Compound; Space group; Functional; Remark; Energy relative to the composition-weighted average of Pd4Ni and Pd4Pt in their I4/mmm forms [meV atom⁻¹]
Pd8NiPt; Cmmm; AM05; doubtful: it includes the strain energy of another functional's geometry; -1.741